First-principles data

Formula & Case & Functional & Remark & Isotropic component of the ¹⁷O hyperfine tensor [MHz] & Principal value of A(¹⁷O) with the smallest magnitude [MHz] & Intermediate-magnitude ¹⁷O A-tensor principal component [MHz] & Largest-magnitude principal component of the oxygen-17 hyperfine interaction [MHz] \\
\hline
amorphous InGaZnO4 (cooled at 3 K/ps) & O atom (neighbours Zn at 1.87 Å (which has 3 O), Ga at 1.94 Å (5 O), In at 2.16 Å (6 O), In at 2.56 Å (5 O); 2.57 Å from the defect) at an O vacancy (charge +1; the missing O was bonded to 2 In and 1 Zn; nearest metals Zn at 1.9 Å, In at 2.0 Å, In at 2.0 Å, Ga at 3.3 Å and Zn at 3.6 Å) & HSE06 on r2SCAN geometries & not checked against measurements; a learned potential made the glass; this form is never the stable one in HSE06 & -49.6 & -40.5 & -40.9 & -67.4 \\